Calculations on the reaction GaCH3(g) → GaCH3* (adsorption of a growth species) on H-covered GaN(0001)-2×2 with N adatoms (1.05 nm² cell) with r2SCAN+rVV10 (remark: not checked against measurements; a bond of the slab itself opens) yield an adsorption energy E$_{ads}$ (negative if bound) of -2.53 eV.
Calculations on O adsorbed on Pd(100) (oxygen in the energetically favored site, area density 1.6 nm⁻²) with BEEF-vdW on rescaled rev-vdW-DF2 geometries (remark: the same calculation in rev-vdW-DF2 missed its lab check on pure metals) yield an O adsorption energy E$_{ads}$ referenced to gas-phase H$_2$O minus H$_2$ (negative values are exothermic) of 1.27 eV.
Calculations on AlMe2Cl adsorbed on fluorinated β-Ga2O3(010), with 2.9 terminal F and 8.7 bridging F per nm² (intact molecule, surface coverage 0.73 nm^-2) with r2SCAN+rVV10 (remark: not checked against measurements; the surface is metastable, as it has a lower form; at best metastable, as a reacted form is lower in r2SCAN+rVV10) yield an adsorption energy relative to half a free dimethylaluminium chloride molecule, [AlMe2Cl]2 of -1.72 eV.
With r2SCAN+rVV10, we obtain for AlMe3 adsorbed on TiN(111), with a full layer of O in the places of the next N, and H on one O in three (coverage 1.08 per nm², intact) (remark: not checked against measurements; an idealized termination) an adsorption energy with respect to half a free trimethylaluminum dimer of -1.14 eV.
Calculations on AlMe2Cl on the (111) face of bare Ir (intact molecule, surface coverage 0.98 nm^-2) with rev-vdW-DF2 (remark: the same calculation in r2SCAN+rVV10 missed its lab check; partly dissociated, with a bond stretched by over 18%) yield an adsorption energy relative to half a free dimethylaluminium chloride molecule, [AlMe2Cl]2 of -1.42 eV.
With HSE06-D3//r2SCAN+rVV10, we obtain for AlCl3 on α-cristobalite SiO2(101) with 4.9 Si-H/nm² (adsorbed as the whole molecule, 0.61 per square nanometre) (remark: not checked against measurements) an E(adsorbate/surface) − E(surface) − ½E(Al$_2$Cl$_6$) of -0.36 eV.
Calculations on AlCl3 adsorbate on an AlN(10-10) slab whose top Al each carry one F and whose top N each carry one H (adsorbed as the whole molecule, 1.08 per square nanometre) with rev-vdW-DF2//r2SCAN+rVV10 (remark: not checked against measurements) yield an E(adsorbate/surface) − E(surface) − ½E(Al$_2$Cl$_6$) of -0.52 eV.
Calculations on the reaction As4(g) → As4* (adsorption of a growth species) on GaP(001)-(2×2):H (one H on each dimer, 1.18 nm² cell) with RPBE//r2SCAN+rVV10 (remark: not checked against measurements) yield an adsorption energy (negative if bound) of 0.30 eV.